Calculated properties

r²SCAN run on orthorhombic RbMgScF6 (space group Imma, orthorhombic) finished: ΔE(VB1–VB2) = 0.00 eV
r²SCAN run on d-type KCuF3 finished: electron DOS effective mass = 7.8 m₀, Nc at 300 K = 5.5e+20 per cm³, splitting between the lowest CB and the next like-spin CB = 0.00 eV, mh = 2.9 m₀, hole DOS mass mdh = 9.0 m₀, effective density of states for holes at T = 300 K = 6.8e+20 per cm³
r²SCAN run on Ba2Ag4Sn5 (space group Immm) finished: D(EF) with spin-orbit interaction = 0.40 per eV per atom
r²SCAN run on tetragonal LaZnIn3 (space group I-4m2, tetragonal) finished: La-site Vzz = 4.64 ×10²¹ V/m², La-site field-gradient asymmetry parameter = 0.00, unsigned quadrupole coupling constant (QCC) of La = 23.1 MHz, maximum lanthanum nuclear quadrupole resonance (NQR) frequency = 4.95 MHz, Zn-site Vzz = -3.69 ×10²¹ V/m², Zn-site field-gradient asymmetry parameter = 0.00
r²SCAN run on monoclinic Ra3IrO6 (space group C2/m, monoclinic) finished: electron DOS effective mass = 1.8 m₀, Nc at 300 K = 6.1e+19 per cm³, splitting between the lowest CB and the next like-spin CB = 0.24 eV, mh = 3.6 m₀, hole DOS mass mdh = 5.1 m₀, effective density of states for holes at T = 300 K = 2.9e+20 per cm³
r²SCAN run on hexagonal Ti4CuGaN2 (space group P-6m2, hexagonal) finished: ⟨q_Bader⟩(Ti) = 1.46 e, ⟨q_Bader⟩(Cu) = -1.07 e, ⟨q_Bader⟩(Ga) = -1.00 e, ⟨q_Bader⟩(N) = -1.89 e
r²SCAN run on orthorhombic Ag5BiS4 (space group Pmmn, orthorhombic) finished: atomic volume = 21.7 Å³ per atom
r2SCAN+rVV10 run on Ba3BeZr6Cl18 (space group R-3c) finished: average Bader volume of Ba = 27.8 Å3, average Bader volume of Be = 13.3 Å3, average Bader volume of Zr = 14.4 Å3, average Bader volume of Cl = 29.1 Å3